We ran ωB97X-D3(BJ) on gaseous AsH2(iPr) (name: isopropylarsine) and found that its distance from central As to ligand H is 1.522 Å, its distance from central As to ligand C is 1.974 Å, its C-As-H bond angle (min.) is 96 degrees, its max. bond angle C-As-H is 97 degrees and its H–As–H valence angle is 93 degrees.

When gaseous AsH2(NEt2)⁻ (doublet, anion of: (diethylamino)arsine) is calculated with ωB97X-D3(BJ) (remark: the ion is at best metastable), the distance from central As to ligand H is 1.524 Å, the distance between As and N is 2.583 Å, the H–As–H valence angle is 93 degrees, the H-As-N bond angle (min.) is 86 degrees and the max. bond angle H-As-N is 89 degrees.

We ran ωB97X-D3(BJ) on gaseous AsHMe2⁺ (doublet, cation of: dimethylarsine) and found that its distance from central As to ligand H is 1.499 Å, its distance from central As to ligand C is 1.914 Å, its C–As–C valence angle is 114 degrees and its C–As–H valence angle is 111 degrees.

We ran ωB97X-D3(BJ) on gaseous AsH(SiH3) (name: hydrido(silyl)arsenic) and found that its distance from central As to ligand H is 1.522 Å, its distance between As and Si is 2.343 Å and its H–As–Si valence angle is 91 degrees.

When gaseous AsH2(OEt) (name: ethoxyarsine) is calculated with ωB97X-D3(BJ), the distance from central As to ligand H is 1.531 Å, the distance between As and O is 1.781 Å, the H–As–H valence angle is 91 degrees and the H–As–O valence angle is 98 degrees.

We ran ωB97X-D3(BJ) on gaseous AsH2I (name: iodoarsine) and found that its distance from central As to ligand H is 1.517 Å, its distance between As and I is 2.524 Å, its H–As–H valence angle is 92 degrees and its H–As–I valence angle is 95 degrees.

We ran PBE0-D3(BJ) on gaseous AsH2Et and found that its As-H bond length (central atom to ligand) is 1.522 Å, its As-C bond length (central atom to ligand) is 1.975 Å, its IAO charge on the central As is 0.20 e and its Bader charge of the central As atom is 0.81 e.

When gaseous AsH2(NHtBu)⁺ (doublet, cation of: (tert-butylamino)arsine) is calculated with ωB97X-D3(BJ) (remark: the ion is at best metastable), the distance from central As to ligand H is 1.511 Å, the distance between As and N is 1.826 Å, the H–As–H valence angle is 101 degrees, the H-As-N bond angle (min.) is 96 degrees and the max. bond angle H-As-N is 99 degrees.

When gaseous AsHBr⁺ (singlet, cation of: bromohydridoarsenic) is calculated with ωB97X-D3(BJ), the distance between As and H is 1.525 Å, the distance between As and Br is 2.191 Å and the Br–As–H valence angle is 95 degrees.

When gaseous AsH2(SH)⁺ (doublet, cation of: (sulfanyl)arsine) is calculated with ωB97X-D3(BJ), the distance from central As to ligand H is 1.500 Å, the distance between As and S is 2.140 Å, the H–As–H valence angle is 107 degrees, the H-As-S bond angle (min.) is 103 degrees and the max. bond angle H-As-S is 108 degrees.

We ran ωB97X-D3(BJ) on gaseous AsH2(OH)⁺ (doublet, cation of: hydroxyarsine) and found that its distance from central As to ligand H is 1.509 Å, its distance between As and O is 1.708 Å, its H–As–H valence angle is 112 degrees, its H-As-O bond angle (min.) is 102 degrees and its max. bond angle H-As-O is 110 degrees.

When gaseous AsH2(vinyl) (name: vinylarsine) is calculated with ωB97X-D3(BJ), the distance from central As to ligand H is 1.520 Å, the distance from central As to ligand C is 1.942 Å, the C–As–H valence angle is 96 degrees and the H–As–H valence angle is 92 degrees.

We ran ωB97X-D3(BJ) on gaseous AsH(NH2)⁺ (singlet, cation of: amidohydridoarsenic) and found that its distance from central As to ligand H is 1.521 Å, its distance between As and N is 1.726 Å and its H–As–N valence angle is 94 degrees.

When gaseous AsH2Cl (name: chloroarsine) is calculated with ωB97X-D3(BJ), the distance from central As to ligand H is 1.519 Å, the distance between As and Cl is 2.180 Å, the Cl–As–H valence angle is 95 degrees and the H–As–H valence angle is 92 degrees.

We ran ωB97X-D3(BJ) on gaseous AsH2Me (name: methylarsine) and found that its distance from central As to ligand H is 1.519 Å, its distance between As and C is 1.968 Å, its C–As–H valence angle is 96 degrees and its H–As–H valence angle is 93 degrees.

When gaseous AsH2(NEtMe)⁺ (doublet, cation of: (ethylmethylamino)arsine) is calculated with ωB97X-D3(BJ) (remark: the ion is at best metastable), the distance from central As to ligand H is 1.514 Å, the distance between As and N is 1.877 Å, the H–As–H valence angle is 97 degrees and the H–As–N valence angle is 94 degrees.

We ran PBE0-D3(BJ) on gaseous AsHCl2 and found that its As-H bond length (central atom to ligand) is 1.527 Å, its As-Cl bond length (central atom to ligand) is 2.175 Å, its IAO charge on the central As is 0.59 e and its Bader charge of the central As atom is 1.21 e.

We ran ωB97X-D3(BJ) on gaseous AsH(NMe2)⁻ (singlet, anion of: (dimethylamido)hydridoarsenic) and found that its distance from central As to ligand H is 1.556 Å, its distance between As and N is 1.916 Å and its H–As–N valence angle is 95 degrees.

We ran ωB97X-D3(BJ) on gaseous AsHEt⁻ (singlet, anion of: ethylhydridoarsenic) and found that its distance from central As to ligand H is 1.538 Å, its distance from central As to ligand C is 2.004 Å and its C–As–H valence angle is 94 degrees.

When gaseous AsHBr (name: bromohydridoarsenic) is calculated with ωB97X-D3(BJ), the distance between As and H is 1.522 Å, the distance between As and Br is 2.307 Å and the Br–As–H valence angle is 94 degrees.